Calculated properties

AlIrTiCa [No. 129], -1.5% isotropic strain within the (110) plane / r²SCAN / mean atomic volume 17.0 Å³ per atom
V2ErRb3O8 [No. 164], (11-20) biaxial strain, ε∥ = +2.4%, ε⊥ = 0 / r²SCAN (remark: not the ground state) / highest spin magnetic moment among all atomic sites 2.927 Bohr magnetons
Re3V4 [No. 166] / GGA-PBEsol / mean atomic volume 13.5 Å³ per atom
Ga2AlAsSe3 [Cm] / r²SCAN / direction-averaged hole mass mh (harmonic mean) 0.743 m₀
Zn2Co5Fe [No. 139] / GGA-PBEsol / heat of formation 0.00 eV atom⁻¹
Zr2Ca2N5 [No. 123], cell parameters taken from Ba2Zr2N5 / GGA-PBEsol / calculated band-gap energy 0.00 eV
In2NiYb [No. 63], -1% uniaxial strain parallel to [010] / GGA-PBEsol / calculated band-gap energy 0.00 eV
Ba2Ca2LiZn [Amm2] / r2SCAN-L / density of states within about 0.2 eV of the Fermi energy 1.008 states/eV per atom
C4H12Si [No. 62], under an applied pressure of 8 GPa / SevenNet-l3i5+D3(BJ) (machine-learned potential) / mean atomic volume 6.3 Å³ per atom
TlAgRb2F6 [No. 12] / HSE / distance from fluorine to the closest atom in its first coordination shell 2.170 Å / distance from F to its farthest first-shell neighbor 2.453 Å
Ge2H4O2SSe [No. 7], under an applied pressure of 3 GPa / rVV10 / mean atomic volume 13.2 Å³ per atom
zinc-blende GaN [No. 216], -2.4% uniaxial strain parallel to [110] / GGA-PBEsol / lowest zone-center optical phonon frequency (negative if imaginary) 538.5 cm-1 / direction-averaged optical dielectric constant 5.918 / isotropically averaged refractive index n(λ → ∞) 2.433 [lab value: unstrained GaN (sphalerite, F-43m): refractive index 2.3 (298 K, average between LO phonon and gap (n infinity)); unstrained GaN (zincblende, F-43m): electronic permittivity 5.3 (300 K)]